First-principles data

(11-20)-oriented rhombohedral MgSr2Zn surface (#160), thickness t = 4.7 Å / WC / E_vac − EF 1.62 eV